Calculations on a sulfur-on-antimony substitution (S(Sb)) (site 3 of 3) in Ga7AsSb6 in Imm2 (1 of 12 replaced) with LDA (remark: doubtful: it includes the strain energy of another functional's geometry) yield an energy of substitution of -0.3 eV. Calculations on a platinum-on-palladium substitution (Pt(Pd)) (site 4 of 5) in TaFePd14 in P4/mmm (1 of 28 replaced) with PBEsol yield an energy of substitution of -0.2 eV. Calculations on a copper-on-iron substitution (Cu(Fe)) in Sc3Fe2Co7 in R-3m (1 of 6 replaced) with MACE-MPA-0 (machine-learned potential) yield an energy of substitution of 0.2 eV. Calculations on a chlorine-on-tellurium substitution (Cl(Te)) in Nb3Te in Pm-3n (1 of 16 replaced) with HSE06 (remark: doubtful) yield an energy of substitution of 2.9 eV.